First-principles data

## gaseous HfCl3(OSiMe3)⁻, doublet, anion of: trichloro(trimethylsiloxo)hafnium
ωB97X-D3(BJ) results
largest Cl-Hf-O angle: 143 degrees